Sb4 Te1 (0001) surface in P$\bar{3}$m1, #164 | r2SCAN+D4 | surface energy: 0.1 J/m^2
CrB-type YGe | r²SCAN | average energy of a set of vacancies: 1.88 eV